Calculated properties

Calculations on the recoil ejection of F from the surface of (2×1)-reconstructed Si(100) surface with one H per dimer atom, of which 1.7 per nm² are then replaced with F (T = 0 K, cell area A = 1.18 nm², outward recoil ⊥ surface, outermost F bound to 1 surface Si) with DFT-r2SCAN (remark: Bader's method divides the host's own bonds unreliably) yield a mean Bader charge of the Si bonded to it (before the kick) of 0.77 e.